First-principles data

rhombohedral BaHfLaO6Sc (space group R3) was studied in r²SCAN (remark: doubtful: the cell and its end members may not have kept one structure), where its alloy formation enthalpy from the R3 parent compounds BaLa2HfO6 and BaSc2HfO6 equals -12.90 meV per atom.